First-principles data

formula  symmetry  case  theory  D(E) averaged from about 0.4 eV below to about 0.4 eV above EF [states/eV per atom]
Mg3ScPt12  P4/mmm  neutral Pt vacancy (site 3 of 5), 32-atom cell  r2SCAN meta-GGA  0.725